DFT results

Au5ScSi (P4/mmm, #123)
functional: rev-vdW-DF2
DOS within ~0.2 eV of E_F: 0.480 states/eV per atom

HgNi (Pm-3m, #221), (001) plane strained biaxially by -0.75%
functional: GGA-PBEsol
DOS within ~0.2 eV of E_F: 0.613 states/eV per atom
⟨v_F⟩: 5.412 10⁵ m/s
strain energy E_s: 0.166 meV atom⁻¹
half-trace of the in-plane stress tensor (compression negative): -0.288 GPa